According to B3LYP-D4/C-PCM, the TS2 structure on the Ga–O cleavage pathway of Ga(OH)2(H2O)-OGa(OH)2(H2O) (a molecular model of Ga2O3) reacting with HF in water (3 further explicit waters, etchant at 1 mol/L, a path on which the metal first binds the new group; at this point: Ga-O breaks and H transfer) has a Ga–O_LG distance (LG: leaving group) of 2.923 Å and an imaginary frequency (absolute value) of 44 cm^-1.